DFT results

Compound	Space group	Functional	Result
La2Pt4Al3Sn	P-4m2	DFT (r2SCAN)	avg. Bader charge (La) 1.66 e; avg. Bader charge (Pt) -2.26 e; avg. Bader charge (Al) 1.79 e; avg. Bader charge (Sn) 0.37 e
Ti2Pt2SnSi	Pm	DFT (r2SCAN)	energy offset between the first and second valence bands 0.00 eV